We ran LDA on rhombohedral SrB₂PtO₆ (space group R3̄, rhombohedral) (-1.2% biaxial strain in the (0001) plane) and found that its volume is 11.0 Å^3/atom.